| formula | system | theory | remark | isotropic hyperfine parameter a for ¹⁷O [MHz] | ¹⁷O anisotropic HFCC A_aniso (A∥ = A_iso + 2A_aniso) [MHz] | ¹⁷O NQCC [MHz] | net unpaired spin inside the atomic Voronoi polyhedron [electrons] |
|---|---|---|---|---|---|---|---|
| m-hafnium(IV) oxide | nitrogen–fluorine complex (NO–FO), charge +1, spin 1/2, on the O site with 3 Hf at a mean 2.08 Å and the O site with 3 Hf at a mean 2.08 Å, about C1 symmetry, nucleus: O with 3 Hf at 2.04 to 2.14 Å, 2.87 Å from the atom with the most spin | DD-PBE0 on HSE06 geometries | this charge is never the stable one | -7.20 | -4.77 | -0.69 | 0.028 |
| sapphire (aluminum(III) oxide) | interstitial copper atom (Cu_i), charge +2, spin 1/2, about Ci symmetry, nucleus: O with 4 Al at 1.84 to 2.00 Å, 4.61 Å from the atom with the most spin, mean of 4 alike | PBEsol on HSE06 geometries | - | -1.11 | -0.94 | 2.27 | 0.005 |
| low quartz (silicon(IV) oxide) | interstitial boron atom (B_i), charge +2, spin 1/2, about C1 symmetry, nucleus: O with 2 Si at 1.59 to 1.63 Å, 2.67 Å from the atom with the most spin | DD-PBE0 on HSE06 geometries | this charge is never the stable one | -28.9 | -7.95 | -5.39 | 0.058 |